formula  symmetry  system  method  remark  result
trigonal intermetallic Ba2IrZn6  P-3m1  -  r2SCAN+SOC  -  formation energy -0.17 eV/atom
tetragonal Sn6SiO8  I-4m2  tin-site titanium, substitution level 1/12  SevenNet-l3i5+D3(BJ) (machine-learned potential)  -  substitution energy -1.58 eV
TiRuCoAl  F-43m  (110) surface, 10.4 Å film  MVS  -  calculated band gap 0.00 eV
triclinic In4As3Sb  P1  neutral oxygen interstitial, pure-element reservoirs, 32-atom supercell  MS0  doubtful: it includes the strain energy of another functional's geometry  formation energy -1.02 eV
rhombohedral intermetallic Co3NiCu3  R3m  cobalt-site manganese (site 3 of 3), Mn doping level: 16.7%  DFT-PBEsol  -  density of states within about 0.4 eV of the Fermi level 0.994 states/eV per atom; spin polarisation near the Fermi level -47.15 %; net spin moment of the cell 10.94 μB; largest spin moment on one atom 1.707 μB
cubic magnesium platinum boride Mg2Pt6B  Fm-3m  -  optB86b-vdW  -  density of states within about 0.4 eV of the Fermi level 0.504 states/eV per atom
intermetallic Sr2Sn  -  (001)-oriented slab, ~10 Å thick, outermost Sr replaced by Eu  DFT (r2SCAN)  -  electron affinity 2.38 eV
monoclinic manganese tin selenide MnSnSe4  C2/m  neutral vacancy on the tin sublattice, 36 atoms per supercell  rVV10  -  density of states within about 0.4 eV of the Fermi level 0.515 states/eV per atom; spin polarisation near the Fermi level 5.78 %; net spin moment of the cell 14.39 μB; largest spin moment on one atom 2.930 μB
Ca2MgO3  P-3m1  Ga substituting for Mg, 1 in 4  LMBJ  -  net spin moment of the cell 1 μB; largest spin moment on one atom 0.469 μB
tetragonal calcium iridium iron germanide CaIrFeGe2  I-4m2  (100) surface, t_film = 8.1 Å  SOGGA  -  calculated band gap 0.00 eV
cubic rubidium cadmium zinc fluoride Rb2CdZnF6  Fm-3m  cadmium-site mercury, substitution level 1/4  r2SCAN-L  -  onset of strong absorption (10 per μm) 4.712 eV; reflectance at 589 nm 5.170 %; refractive index at 589 nm 1.589; extinction coefficient at 589 nm 0.000; refractive index at 193 nm 1.617; extinction coefficient at 193 nm 0.580
A15 Mo3Al  Pm-3n  Co substituting for Mo, 4.17% Co  DFT (r2SCAN)  -  lattice constant a 4.931 Å; mean distance from the doped site to its 14 nearest neighbours 2.855 Å; change in volume per atom -0.913 %
Co2ZnSn4  R-3m  neutral Zn-on-Co antisite, 28-atom cell, from the pure elements  DFT (LDA)  doubtful: it includes the strain energy of another functional's geometry  formation energy 0.49 eV
MoPt2-type WPt2  -  tungsten-site sodium, substitution level 1/9  DFT-PBEsol  -  substitution energy 1.83 eV
tetragonal intermetallic LaYInGa  P4mm  -  DFT-PBEsol  -  density of states within about 0.4 eV of the Fermi level 0.621 states/eV per atom
HfCuZn  P-62m  -  r2SCAN+SOC  -  calculated band gap 0.00 eV
tetragonal intermetallic PtCu3  I4/mmm  (100) surface, t_film = 7.4 Å  DFT (r2SCAN)  -  mean distance to the nearest neighbour 2.547 Å; distance between the film's outermost nuclei 5.585 Å; shortest distance between two atoms 2.542 Å
trigonal W2V2S5Se3  P3m1  tungsten-site tantalum (site 2 of 2), substitution level 1/6  rVV10  -  lattice constant a 3.285 Å; lattice constant c 24.95 Å; mean distance from the doped site to its 6 nearest neighbours 2.535 Å; change in volume per atom 0.515 %
hexagonal Nb6CuAsP  P-6  -  AM05  -  calculated band gap 0.00 eV
Ge2AlTaO6  R3  sheet, 1 layer  rev-vdW-DF2  -  electron affinity 3.11 eV
Na5GaGe2  P21/m  neutral Ge vacancy (7-fold site), 32-atom cell, from the pure elements  DFT-PBEsol  doubtful: a label or description may not fit the structure that was computed  formation energy 1.24 eV
tetragonal calcium silver oxide CaAg2O4  I41/a  silver-site palladium, substitution level 1/8  DFT (r2SCAN)  -  net spin moment of the cell 1 μB; largest spin moment on one atom 0.450 μB
cubic intermetallic AuIn2  Fm-3m  -  WC  doubtful  density of states within about 0.4 eV of the Fermi level 0.316 states/eV per atom
Mg2AgGa8  P4/mmm  neutral Ga vacancy (site 2 of 3), 33-atom cell, from the pure elements  DFT (r2SCAN)  -  formation energy 0.38 eV